Simulation summary

Formula; Space group; Functional; Remark; Result
ordered In0.5Sc0.5N; I-42d; PBEsol; -; "direction-averaged hole mass m_h (harmonic mean) 1.633 m₀; modulus of rigidity (Hill average) 44.06 GPa; Young's modulus (Voigt–Reuss–Hill average) 119.8 GPa; elastic tensor component C11 172.4 GPa; elastic tensor component C12 122.9 GPa"
Ag3LiS2; R-3m; PBEsol; -; "direction-averaged hole mass m_h (harmonic mean) 1.309 m₀; elastic tensor component C11 25.73 GPa; elastic tensor component C12 18.83 GPa; elastic tensor component C13 34.79 GPa; elastic tensor component C33 70.36 GPa"
Hf2TiGeC4; P3m1; mTASK; -; direction-averaged hole mass m_h (harmonic mean) 1.210 m₀
Ca3SeC3; P-6m2; PBEsol; -; "direction-averaged hole mass m_h (harmonic mean) 0.587 m₀; modulus of rigidity (Hill average) 31.06 GPa; Young's modulus (Voigt–Reuss–Hill average) 80.16 GPa; elastic tensor component C11 114.1 GPa; elastic tensor component C12 64.37 GPa"
SrTiF6; R-3m; PBEsol; doubtful; direction-averaged hole mass m_h (harmonic mean) 2.813 m₀
Ba2HfPdO6; Fm-3m; LDA; doubtful; direction-averaged hole mass m_h (harmonic mean) 2.369 m₀
BaCa3O4; P4/mmm; LDA; -; "direction-averaged hole mass m_h (harmonic mean) 0.715 m₀; modulus of rigidity (Hill average) 60.56 GPa; Young's modulus (Voigt–Reuss–Hill average) 152.7 GPa; elastic tensor component C11 187.7 GPa; elastic tensor component C12 76.93 GPa"
AgHBrI; Pm; r2SCAN; doubtful; direction-averaged hole mass m_h (harmonic mean) 0.534 m₀
KRbTlI3; C2/c; PBEsol; doubtful; direction-averaged hole mass m_h (harmonic mean) 0.874 m₀
Rb2KTlCl4; P2/m; r2SCAN; doubtful; direction-averaged hole mass m_h (harmonic mean) 1.982 m₀
LiSr2O6I; R-3; PBEsol; doubtful; direction-averaged hole mass m_h (harmonic mean) 1.923 m₀
BaCaPdO4; P2/m; r2SCAN; doubtful; direction-averaged hole mass m_h (harmonic mean) 1.319 m₀
NaAgYInI6; R3; r2SCAN+rVV10+SOC; -; "direction-averaged hole mass m_h (harmonic mean) 1.422 m₀; excess enthalpy over a mechanical mixture of R3 Na2YInI6 and R3 Ag2YInI6 2.970 meV/atom"
Cs2SeI4; I4/mmm; PBEsol; doubtful; direction-averaged hole mass m_h (harmonic mean) 4.092 m₀
Al2Ga2TeSSe4; Pm; r2SCAN+D3(BJ); doubtful; direction-averaged hole mass m_h (harmonic mean) 0.578 m₀
CsBaCO3F; P-6m2; r2SCAN; doubtful: two programs disagree under PBEsol; direction-averaged hole mass m_h (harmonic mean) 4.862 m₀
MgAl2HfN4; P2/m; HSE06; -; direction-averaged hole mass m_h (harmonic mean) 0.485 m₀
Bi2S2Se; R-3m; r2SCAN+D3(BJ); -; direction-averaged hole mass m_h (harmonic mean) 0.714 m₀
Ba2MgS2Br2; I4/mmm; MGGAC; -; direction-averaged hole mass m_h (harmonic mean) 0.846 m₀
LaYV2O8; I-4m2; r2SCAN; doubtful; direction-averaged hole mass m_h (harmonic mean) 4.237 m₀
Al4PAs2Sb; Pmm2; PBEsol; -; "direction-averaged hole mass m_h (harmonic mean) 0.347 m₀; modulus of rigidity (Hill average) 37.77 GPa; Young's modulus (Voigt–Reuss–Hill average) 95.97 GPa; Voigt-Reuss-Hill Poisson ratio ν_VRH 0.271; Vickers hardness predicted by an empirical model 5.703 GPa"
Mg2Zn2SnSiO8; C2/m; PBEsol; doubtful; direction-averaged hole mass m_h (harmonic mean) 1.856 m₀
silver tetrathiophosphate; I-42m; TM; doubtful; direction-averaged hole mass m_h (harmonic mean) 0.746 m₀
Li7O2I3; I4/mmm; PBEsol; doubtful: two programs disagree under PBEsol; direction-averaged hole mass m_h (harmonic mean) 1.764 m₀